Simulation summary

Task: estimate the r²SCAN result for Ni2Pt3Cu3 (Immm).
Answer: average Bader volume of Ni 10.5 Å³, average Bader volume of Pt 16.9 Å³ and average Bader volume of Cu 10.3 Å³

Task: estimate the r²SCAN result for TiTaRhAu (P4mm).
Answer: average Bader volume of Ti 10.4 Å³, average Bader volume of Ta 16.7 Å³, average Bader volume of Rh 17.5 Å³ and average Bader volume of Au 20.6 Å³

Task: estimate the r²SCAN result for Ca2Ir3PtSi4 (P-4m2).
Answer: average Bader volume of Ca 12.4 Å³, average Bader volume of Ir 25.1 Å³, average Bader volume of Pt 22.1 Å³ and average Bader volume of Si 11.5 Å³

Task: estimate the r²SCAN result for Zr3Ni2IrAl3 (P-62m).
Answer: average Bader volume of Zr 14.4 Å³, average Bader volume of Ni 22.5 Å³, average Bader volume of Ir 32.1 Å³ and average Bader volume of Al 9.3 Å³

Task: estimate the r2SCAN+U result for MgAlVO4 (Imma).
Answer: average Bader volume of Mg 4.3 Å³, average Bader volume of Al 3.7 Å³, average Bader volume of V 7.7 Å³ and average Bader volume of O 13.4 Å³

Task: estimate the r²SCAN result for KInCl2F2 (P4/mmm).
Answer: average Bader volume of K 22.8 Å³, average Bader volume of In 11.8 Å³, average Bader volume of Cl 34.3 Å³ and average Bader volume of F 16.6 Å³

Task: estimate the r²SCAN result for Eu2O2(CO3) (Cmcm).
Answer: average Bader volume of Eu 15.1 Å³, average Bader volume of C 3.4 Å³ and average Bader volume of O 13.9 Å³

Q: What does r2SCAN+U give for Sr2VF6 (P21/c)?
A: The average Bader volume of Sr is 16.5 Å³, the average Bader volume of V is 9.7 Å³ and the average Bader volume of F is 15.4 Å³.

Task: estimate the r²SCAN result for MgRuRh6 (P4/mmm).
Answer: average Bader volume of Mg 4.9 Å³, average Bader volume of Ru 13.3 Å³ and average Bader volume of Rh 15.5 Å³

Q: What does r²SCAN give for Sc3Ir4Si4 (Immm)?
A: The average Bader volume of Sc is 10.4 Å³, the average Bader volume of Ir is 22.0 Å³ and the average Bader volume of Si is 13.3 Å³.

Q: What does r2SCAN+rVV10 give for C17H15BrO (P21)?
A: The average Bader volume of C is 10.7 Å³, the average Bader volume of H is 6.5 Å³, the average Bader volume of O is 15.0 Å³ and the average Bader volume of Br is 39.0 Å³.

Q: What does r²SCAN give for Be2Ge2AsP3 (C2)?
A: The average Bader volume of Be is 2.4 Å³, the average Bader volume of Ge is 16.7 Å³, the average Bader volume of As is 27.4 Å³ and the average Bader volume of P is 26.2 Å³.

Q: What does r²SCAN give for K4Mo5O15(SeO3)2·2H2O (C2)?
A: The average Bader volume of K is 20.6 Å³, the average Bader volume of Mo is 9.4 Å³, the average Bader volume of H is 2.1 Å³, the average Bader volume of Se is 14.2 Å³ and the average Bader volume of O is 16.5 Å³.

Q: What does r²SCAN give for Ag3RuO4 (P4122)?
A: The average Bader volume of Ag is 17.7 Å³, the average Bader volume of Ru is 9.9 Å³ and the average Bader volume of O is 11.0 Å³.

Task: estimate the r²SCAN result for TaRhPt (Imm2).
Answer: average Bader volume of Ta 12.5 Å³, average Bader volume of Rh 15.8 Å³ and average Bader volume of Pt 18.0 Å³

Q: What does r²SCAN give for Ti2Cr2AlC3 MAX phase?
A: The average Bader volume of Ti is 7.7 Å³, the average Bader volume of Cr is 11.2 Å³, the average Bader volume of Al is 16.1 Å³ and the average Bader volume of C is 11.4 Å³.